optB88-vdW//r2SCAN+rVV10 gives an inhibitor layer of trichloro(propyl)silane (bound by Si(nPr)Cl3 → SiC3H7* + 3 Cl*) on clean Mo(110) (lateral cell area: 1.54 nm²) (remark: r2SCAN+rVV10 missed its lab check on layers' densities and losses; the first product reacted further) a reaction energy per added molecule (from 0 to 0.7 per nm²) of -5.54 eV, a reaction energy per added molecule (from 0.7 to 1.3 per nm²) of -5.29 eV and a reaction energy per added molecule (from 1.3 to 2 per nm²) of -4.14 eV.